r2SCAN with HSE06 band edges predicts that Ge-site Al (AlGe) in orthorhombic Ge1 Mg2 O4 [Imma] (remark: further charges may be stable) has an unpaired electron number in the q = 0 state of 1 and an unpaired electron number in the q = -1 state of 0.00.